InTi3N2 [P63/mmc] by DFT (r2SCAN) → atomic volume 13 A^3/atom
BaAg2O2 [I41/amd] by r²SCANh → atomic volume 18 A^3/atom
DyPt2Si2 [P4/nmm] by DFT (r2SCAN) → formation energy -1.2 eV/atom
Ga36TeSe35 [P3m1] by HSE06+D3 → formation energy -0.7 eV/atom
Zr3P [P42/n], no spin by DFT (r2SCAN) → formation energy -0.9 eV/atom
PtIn16Nb15O48 [R3] by r²SCAN+rVV10 → formation energy -2.2 eV/atom
Ag2ZnSnS4 (silver zinc tin sulfide) [I-4] by r²SCAN+rVV10 → magnetic moment 0.0 μB/atom
Rh3AsSe7 [R3] by r²SCAN+rVV10 → modulus of rigidity 65 GPa, Young modulus 161 GPa